Computed values

Within DFT-r2SCAN, an O atom (of a hydroxyl; neighbours Ga at 1.89 Å (which has 4 O), In at 2.31 Å (4 O); H at 0.975 Å; 0.97 Å from the defect) at interstitial H (charge -1; as a hydroxyl; nearest metals Ga at 2.5 Å, In at 2.8 Å, Zn at 3.1 Å, Ga at 3.2 Å and Zn at 5.4 Å) in amorphous InGaZnO4 of low density (5.24 g/cm³) (remark: such values missed their lab check; a learned potential made the glass; it may ionize in a larger cell; metals trap two of the electrons, and in HSE06 such forms are almost never as stable as charge +1; includes a lasting rearrangement of the glass) is found to have a quadrupole coupling C_Q of ¹⁷O of -6.48 MHz and a field-gradient asymmetry η of 0.69.